Computed values

MoCl5 adsorbed on a full inhibitor layer of ethanol (bound by EtOH + OH* → C2H5O* + H2O; 4.7 per nm²), less one molecule per cell, on a-Ta$_{2}$O$_{5}$ (4.7 OH/nm²) (supercell area 1.27 nm², p$_{gas}$ = 10 Pa) was studied in transition-state theory on optB88-vdW//r2SCAN+rVV10 (remark: not checked against measurements; it binds more strongly between the inhibitors; one patch of a glass that a learned potential made; rates may be too high at low temperature; the slab has a lower form; with estimated vibrations), where its log10(θ) at adsorption-desorption equilibrium for the intact molecule, 400 °C, reactions ignored equals -4.9.

Within CCSD(T)//ωB97X-D3(BJ), the gas-phase ion-pair formation e⁻ + TaF3Cl2 → TaF3Cl⁺ + Cl⁻ + e⁻ (remark: not checked against measurements) is found to have a thermodynamic threshold energy at 0 K of 8.12 eV.